a Si dangling bond (backed by two Si and one Ge) with added H near the interface of SiO2 on Si0.75Ge0.25(110) strained to Si, 0.9 Å into the Si0.75Ge0.25 from interface 2 | HSE (remark: one site in one model; a lower structure may be missing; this method missed its lab check) | passivation energy ΔE<sub>pass</sub> w.r.t. molecular H<sub>2</sub> at E<sub>F</sub> − E<sub>VBM</sub> = E<sub>g</sub>/2 in Si<sub>0.75</sub>Ge<sub>0.25</sub> (< 0 if exothermic) -1.05 eV
tin on the indium site with added hydrogen near the interface of a-HfO<sub>2</sub> on a-In<sub>2</sub>O<sub>3</sub>, 3.0 Å into the amorphous In2O3 from interface 1 | r²SCAN (remark: one site in one model; not checked against measurements) | energy of reaction for passivation, atoms referenced to H<sub>2</sub> molecules, Fermi energy at midgap of a-In<sub>2</sub>O<sub>3</sub> (negative = exothermic) -1.97 eV
V_O–H complex near the a-Al<sub>2</sub>O<sub>3</sub>/a-InGaZnO<sub>4</sub> interface, 5.1 Å into the amorphous Al2O3 from interface 1 | HISS (remark: one site in one model; a nearby site is lower; a lower state of another sort isn't counted; a lower structure may be missing; the passivant doesn't stay bonded at the defect; not checked against measurements) | energy of reaction for passivation, atoms referenced to H<sub>2</sub> molecules, Fermi energy at midgap of a-InGaZnO<sub>4</sub> (negative = exothermic) -2.24 eV
an O vacancy with added H near the interface of SiO2 on the polar faces of GaN, 0.7 Å into the amorphous SiO2 from interface 1, the Ga face, (0001), of GaN against SiO2 | HSE (remark: one site in one model; not checked against measurements) | passivation energy ΔE<sub>pass</sub> w.r.t. molecular H<sub>2</sub> at E<sub>F</sub> − E<sub>VBM</sub> = E<sub>g</sub>/2 in GaN (< 0 if exothermic) -1.03 eV
W on Ga's site with added H near the interface of amorphous HfO2 on amorphous InGa3Zn2O8, 1.5 Å into the amorphous InGa3Zn2O8 from interface 1 | r²SCAN (remark: one site in one model; includes a wider rearrangement of the stack; not checked against measurements) | energy of reaction for passivation, atoms referenced to H<sub>2</sub> molecules, Fermi energy at midgap of a-InGa<sub>3</sub>Zn<sub>2</sub>O<sub>8</sub> (negative = exothermic) -2.59 eV
V_O–H complex near the a-SiO<sub>2</sub>/a-InGaZnO<sub>4</sub> interface, model 2, 1.2 Å into the amorphous InGaZnO4 from interface 1 | r²SCAN (remark: one site in one model; the defect moves or rebonds away from this site; a nearby site is lower; a lower structure may be missing; the passivant doesn't stay bonded at the defect; an unsure charge correction; its depth differs with its charge; not checked against measurements) | energy of reaction for passivation, atoms referenced to H<sub>2</sub> molecules, Fermi energy at midgap of a-InGaZnO<sub>4</sub> (negative = exothermic) -2.86 eV
Ga_In-H complex near the amorphous Al<sub>2</sub>O<sub>3</sub>/bixbyite In<sub>2</sub>O<sub>3</sub>(001) interface, 3.7 Å into the bixbyite In2O3 from interface 1 | r²SCAN (remark: one site in one model; not checked against measurements) | ΔE<sub>rxn</sub> of passivation at E<sub>F</sub> = (E<sub>c</sub> + E<sub>v</sub>)/2 of bixbyite In<sub>2</sub>O<sub>3</sub> (reference: H<sub>2</sub> molecules, negative = exothermic) -1.21 eV
an O vacancy with added 2 H near the interface of amorphous HfO2 on amorphous In3GaZn2O8, 0.0 Å into the amorphous HfO2 from interface 2 | r²SCAN (remark: one site in one model; includes a wider rearrangement of the stack; a lower structure may be missing; the passivant doesn't stay bonded at the defect; a nearby site is lower; a lower state of another sort isn't counted; not checked against measurements) | energy of reaction for passivation, atoms referenced to H<sub>2</sub> molecules, Fermi energy at midgap of a-In<sub>3</sub>GaZn<sub>2</sub>O<sub>8</sub> (negative = exothermic) -2.16 eV